Computed values

With r2SCAN+rVV10, we obtain for ordered GaTe0.25Se0.75 [P6_3mc] a bandgap pressure coefficient αP of -47.8 meV/GPa, a computed dE_g/d ln V of 1.24 eV, a computed dE_g^dir/d ln V of 1.24 eV and an incompressibility K of 26.0 GPa.
With r2SCAN, we obtain for TiPtGa2 [P4/mmm] a nearest-neighbour bond length d(Pt–Ga) of 2.76 Å and a nearest-neighbour bond length d(Ti–Ga) of 2.76 Å.